First-principles data

r2SCAN (VASP) gives vacancy on the Ru sublattice at the (111) intrinsic SF in Ru (elemental ruthenium) (Fm-3m, no. 225) (remark: not checked against measurements) a ΔE_seg (site adjacent to the fault plane, nearest position, negative = segregation favored) of 0.037 eV and a ΔE_seg (most favorable site near the fault, negative = segregation favored) of -0.088 eV.
HSE06 on r2SCAN geometries (VASP) predicts that the Li interstitial at the (4,4) quadruple Shockley stacking fault on the (0001) plane of SiC (carborundum) (P63mc, no. 186) (4H polytype, Zhdanov notation read towards the Si face, charge state +1) (remark: not checked against measurements; uncertain by about 0.01 eV from the potential step across the fault) has a ΔE_seg (most stable site in or adjacent to the polar fault vs. the side where the guest is lower in energy, < 0 if bound) of 0.065 eV.